Computed values

An O atom (bonded to 2 In and 1 Ga; 1.88 Å from the defect) at interstitial H (charge +1; as a hydroxyl; nearest metals In at 2.5 Å, In at 2.7 Å, Zn at 2.8 Å, In at 2.9 Å and In at 3.0 Å) in amorphous In-Ga-Zn-O (In:Ga:Zn = 5:1:3) was studied in HSE06 on r²SCAN geometries (remark: such values missed their lab check; a learned potential made the glass), where its quadrupole coupling C_Q of ¹⁷O equals 4.36 MHz.
One HF molecule in phosphosilicate glass with one P to eight Si (modelled as Si32P4O74) (at one cell's bottleneck, in a ring of 8 Si, 1 P and 9 O atoms, centred 2.24 Å from the nearest atom of the undisturbed glass, closest contact H to O 1.51 Å) was studied in transition-state theory on r²SCAN+rVV10 (remark: not checked against measurements; the glass is a bond-switching model; may hold only below about 10^-1 Pa; uncertain by an order of magnitude or more; a real film may be far more permeable), where its log10 of the permeability in mol/(m s Pa) (that cell's, dilute gas, 25 °C) equals -16.2.
Within r2SCAN, an In atom (bonded to 5 O at 2.07 to 2.36 Å) in amorphous In-Ga-Zn oxide (In:Ga:Zn = 2:2:1) (defect-free, quenched sample 2) (remark: such values missed their lab check, which had only other elements; a learned potential made the glass) is found to have a quadrupole coupling C_Q of ¹¹⁵In of 327 MHz and a field-gradient asymmetry η of 0.38.
Within r²SCAN with a full core hole, an O atom (neighbours Zn at 2.00 Å (which has 4 O), Zn at 2.01 Å (5 O), In at 2.17 Å (5 O), Zn at 2.20 Å (5 O)) in In-Zn-O in the amorphous phase (In:Zn at. ratio 1:3) (defect-free, quenched sample 2, 1 eV broadening, energy scale calibrated to ZnO's measured peak) (remark: such values missed their lab check; a learned potential made the glass) is found to have an onset of the O K-edge absorption (where the cross-section reaches 0.25 Mb) of 531.46 eV, a centroid of the O K-edge absorption (over 528 to 548 eV) of 538.15 eV, a peak energy of the O K-edge absorption (1st of 3 peaks) of 533.9 eV, a peak energy of the O K-edge absorption (2nd of 3 peaks) of 536.7 eV and a peak energy of the O K-edge absorption (3rd of 3 peaks) of 543.4 eV.
Within B2GP-PLYP-D3(BJ)//ωB97X-D3(BJ), gaseous MoCpBr (name: bromo(cyclopentadienyl)molybdenum) (remark: not checked against measurements) is found to have a vertical ionization energy of 6.74 eV, an adiabatic ionization energy of 6.54 eV, a vertical electron affinity of 1.01 eV, an adiabatic electron affinity of 1.06 eV and an anion vertical detachment energy of 1.04 eV.
the TeOF3⁻ + F dissociation channel of isolated TeOF4⁻ was studied in ωB97M-V//ωB97X-D3(BJ) (remark: not checked against measurements), where its dissociation energy at 0 K equals 2.19 eV.
the gas-phase reaction CH3CH(CH3)CH2CH(CH3)CH3 → CH3CH(CH2)CH3 + CH3CHCH3 was studied in a collision-limit estimate on ωB97M(2)//PBE0-D3(BJ) with Lindemann falloff (remark: not checked against measurements), where its log10 of an upper bound on the rate constant in s⁻¹ (300 °C, in 100 Pa of N2) equals -12.4.
Os (P63/mmc, #194) was studied in r2SCAN (remark: not checked against measurements), where its bulk ballistic conductance per area at 300 K (along [0001]) equals 1.44 ×10¹⁵ S/m².
Within r²SCAN+rVV10, Sc/W co-doped tetragonal Hf0.5Zr0.5O2 (P42/nmc) with 6.25% Sc and 3.12% W on the cation sites (stress-free, one quasi-random Zr15Hf14Sc2WO64 cell) (remark: not checked against measurements) is found to have a Hill bulk modulus of 192 GPa and a Hill shear modulus of 60 GPa.
Within transition-state theory on ωB97M-V//r²SCAN+rVV10, HfCl4 adsorbed on a full inhibitor layer of butyl(dimethylamino)dimethylsilane (bound by SiMe2(nBu)(NMe2) + H* → SiC6H15* + C2H7N; 2.1 per nm²) on a-SiO2 with a surface OH coverage of 4.1 per nm² (1.45 nm² cell, gas at 10 Pa) (remark: not checked against measurements; one patch of a glass that a learned potential made; the slab has a lower form; with estimated vibrations) is found to have a log10 of the equilibrium fractional coverage by the intact molecule, ignoring reactions (250 °C) of -4.0.
The reaction Si-N + H2 → Si-H + H-N of one molecule with one Si-N bond in a-SiBCN containing 8 at.% H (Si28B24N54C8H10 cell) (at one 1.97 Å bond picked for a low transition state, with the attacked Si bonded to 4 N, and the leaving N to 1 B and 3 Si at angles of 82°, 106° and 126° to the bond, in the product) was studied in r²SCAN+rVV10 (remark: the glass is a bond-switching model), where its distance from the attacked Si to the leaving N equals 2.83 Å, its distance from the attacked Si to the molecule's attacking H equals 1.52 Å, its distance from the molecule's attacking H to the transferred H equals 1.33 Å and its distance from the leaving N to the transferred H equals 1.05 Å.
Within r²SCAN molecular dynamics, one impact of a neutral 4 eV Xe atom on clean Pt(111) (incident at 45° from the normal, on a line that passes 1.53 Å from Pt at the top and 1.54 Å from Pt at the top, slab at 0 K) (remark: not checked against measurements; one trajectory, not a mean) is found to have a number of the slab's bonds left broken of 0.00.